Compound, Space group, experimental value, Method, Remark, E_form [eV per atom]
AuAsO4, C2/c, -, WC, doubtful: it relaxed to a cell whose proportions differ from the given one's by over 8%, -0.68
La2Co2Al, "Immm, no. 71", -, HSE, -, 0.01
Zr2TiRh9, "P-3m1, no. 164", -, GGA-PBEsol, -, -0.67
Sr3Be3Sb2AsH3, "R3, no. 146", -, HSE, -, -0.73
InSnBr3, C2/m, -, r²SCAN, -, -0.89
RbICl, "P-1, no. 2", -, MACE-MPA-0 (machine-learned potential), -, -1.45
Ca2ZnPtN, "P4/mmm, no. 123", -, HSE, -, -0.60
NbMoTe4, "P-6m2, no. 187", -, rVV10, -, -0.27
Cs3F2Cl, "P-3m1, no. 164", -, WC, -, -2.66
AgAuZnGeSe4, "I-4, no. 82", -, r²SCAN, -, -0.32
MoB2, P63/mmc, "MoB2 (hexagonal, P6/mmm): formation enthalpy -96.2 kJ/mol (298 K)", LDA, -, -0.49
ordered Ge0.5Si0.5HfSb, "P-4m2, no. 115", -, r²SCAN, -, -0.52